Computed values

We ran DFT-HSE06 on barium monoferrite (BaFe₂S₄) in I4/m and found that its computed energy gap is 2.4 eV. When γ-TeO2 in P212121 is calculated with r²SCAN, averaged at 300 K, the mean hole effective mass mh* is 3.64 m0.